{"compound": "zinc-blende GaAs", "space_group": "F-43m", "system": "C on As's site next to S on As's site, charge 0, Cs symmetry, local vibrational mode: the 3rd highest of 3, mainly a stretch of Ga-C", "method": "RPBE at r2SCAN's lattice", "vibrational wavenumber in the harmonic approximation using a cell with 64 sites and a single k point [cm-1]": 539}
{"compound": "Si", "system": "pair made of a substitutional Al dopant and a substitutional N dopant (Al_{Si}–N_{Si}), charge -1, Cs symmetry, local vibrational mode: the 2nd highest of 2", "method": "r²SCAN", "ν_harm [cm-1]": 643, "vibrational wavenumber in the harmonic approximation using a cell with 64 sites and a single k point [cm-1]": 636, "harmonic vibrational frequency with the defect's ¹⁴N replaced by ¹⁵N [cm-1]": 627}
{"compound": "clean (110) surface of molybdenum", "system": "band of the symmetric Mo-N stretch of N bonded to two C and two Mo (mixed with the motion of the slab's own bonds; one mode per cell) at the reacting site before the step NMe2* + H* → HNMe2 (earlier: HNMe2 dissociates at a bond to H), 1.1 nm² supercell", "method": "rev-vdW-DF2", "remark": "such values missed their lab check in r2SCAN+rVV10", "ν̃_harm [cm-1]": 315}
{"compound": "(0001) face of beta-Si3N4 carrying 6.0 NH2 sites and 6.0 NH sites per nm²", "system": "band of the Si-N stretch of NH2 bonded to Si (mixed with the motion of the slab's own bonds; 4 modes per cell) at the reacting site before the step N-H* + SiMe3(NMe2) → N-SiMe2(NMe2)* + CH4, 1.5 nm² supercell", "method": "GGA-PBEsol", "remark": "such values missed their lab check in r2SCAN+rVV10", "intensity-weighted mean harmonic frequency [cm-1]": 827}
{"compound": "rutile SnO2", "space_group": "P42/mnm", "system": "N on O's site next to Zn on Sn's site, charge +3, C1 symmetry, local vibrational mode: the highest of 3", "method": "r²SCAN", "remark": "its lab check passed, but had no case like this", "ν_harm [cm-1]": 1268, "harmonic vibrational frequency with the defect's ¹⁴N replaced by ¹⁵N [cm-1]": 1246}
{"compound": "(101) surface of α-cristobalite SiO2 with 4.9 Q³ silanols/nm²", "system": "band of the O-H stretch of weakly hydrogen-bonded OH bonded to Si (the lower in wavenumber of 2 such; 2 modes per cell) at the reacting site before the step O-H* + SiPh(OMe)3 → O-SiPh(OMe)2* + MeOH, 1.6 nm² supercell", "method": "GGA-PBEsol", "remark": "such values missed their lab check in r2SCAN+rVV10", "intensity-weighted mean harmonic frequency [cm-1]": 3492}
{"compound": "GaN", "system": "pair made of a F interstitial and a F interstitial (F_{i}–F_{i}), charge -1, Cs symmetry, local vibrational mode: the 4th highest of 4 found about its light atoms, in a phonon gap", "method": "r²SCAN", "remark": "its lab check passed, but had no case like this", "ν_harm [cm-1]": 351}
{"compound": "bare Ru(0001)", "system": "band of the antisymmetric deformation of CH3 bonded to C (4 modes per cell) at the reacting site after the step ZnEt* → Zn* + Et* (earlier: ZnEt2 dissociates at its bond to Et), 1.0 nm² cell", "method": "GGA-PBEsol", "remark": "such values missed their lab check in r2SCAN+rVV10; the product may have lower forms", "intensity-weighted mean harmonic frequency [cm-1]": 1392}
{"compound": "amorphous InGaZnO4 with 6.9 OH per nm²", "system": "band of the bend of OH bonded to Ga (the higher in wavenumber of 2 such; one mode per cell) at the reacting site before the step O-GaMe2* + H2O → O-GaMe(OH)* + CH4 (earlier: GaMe3 binds at O-H and loses Me as CH4), 1.2 nm² cell", "method": "r2SCAN+rVV10", "remark": "such values missed their lab check in r2SCAN+rVV10; one small patch, and a learned potential made the glass", "ν̃_harm [cm-1]": 971, "harmonic wavenumber after deuteration (H → D) [cm-1]": 725}
{"compound": "4H-SiC", "system": "pair made of interstitial C and an O interstitial (C_{i}–O_{i}), 4H polytype, charge -1, Cs symmetry, local vibrational mode: the 3rd highest of 5 found about its light atoms, shared by the defect's C and O", "method": "PBEsol at r2SCAN's lattice", "remark": "may lie within the host's longitudinal optical band", "ν_harm [cm-1]": 1039}
{"compound": "α-Al2O3", "system": "pair made of a Ga dopant on an Al site and a N dopant on an O site (Ga_{Al}–N_{O}), charge +4, C1 symmetry, local vibrational mode: the highest of 2", "method": "RPBE at r2SCAN's lattice", "remark": "its lab check passed, but had no case like this", "ν_harm [cm-1]": 981}
{"compound": "m-HfO2(001), aminated, with bridging NH2 and bridging OH densities of 3.8 and 3.8 per nm² respectively", "system": "band of the scissor of NH2 bonded to two Hf (2 modes per cell) at the reacting site before the step N-H* + MoO2Cl2 → N-MoO2Cl* + HCl, 1.1 nm² supercell", "method": "rev-vdW-DF2", "remark": "such values missed their lab check in r2SCAN+rVV10", "intensity-weighted mean harmonic frequency [cm-1]": 1519}
{"compound": "hexagonal La2O3", "space_group": "P-3m1, no. 164", "system": "pair made of a F dopant on an O site and a Si dopant on a La site (F_{O}–Si_{La}), charge +2, at a 6-fold site of O, Cs symmetry, local vibrational mode: the 2nd highest of 4", "method": "r²SCAN", "remark": "its lab check passed, but had no case like this", "ν_harm [cm-1]": 863, "vibrational wavenumber in the harmonic approximation using a cell with 70 sites and a single k point [cm-1]": 856, "ω_harm (defect ²⁸Si → ³⁰Si) [cm-1]": 849, "harmonic vibrational frequency with ¹⁸O substituted for ¹⁶O at an O site 1.65 Å from the defect Si atom [cm-1]": 849}
{"compound": "(10-10) face of AlN whose topmost Al atoms each carry one OH and whose topmost N atoms each carry one H", "system": "band of the N-H stretch of weakly hydrogen-bonded NH bonded to three Al (2 modes per cell) at the reacting site before the step O-H* + MoO2Cl2 → O-MoO2Cl* + HCl, 0.9 nm² supercell", "method": "r2SCAN+rVV10", "intensity-weighted mean harmonic frequency [cm-1]": 3336, "harmonic wavenumber after deuteration (H → D) [cm-1]": 2436}
{"compound": "OH-terminated monoclinic ZrO2(001) (7.5 bridging OH nm⁻²)", "system": "band of the bend of OH bonded to two Zr (the highest in wavenumber of 4 such; one mode per cell) at the reacting site after the step O-H* + HfCl4 → O-HfCl3* + HCl, 1.1 nm² supercell", "method": "rev-vdW-DF2", "remark": "such values missed their lab check in r2SCAN+rVV10; the product may have lower forms", "ν̃_harm [cm-1]": 1121}
{"compound": "alpha-quartz GeO2", "space_group": "P3121", "system": "Hf on Ge's site next to Si on Ge's site, charge 0, C1 symmetry, local vibrational mode: the highest of 9", "method": "HSE06 at r2SCAN's lattice", "remark": "its lab check passed, but had no case like this; may lie within the host's longitudinal optical band", "ν_harm [cm-1]": 1063}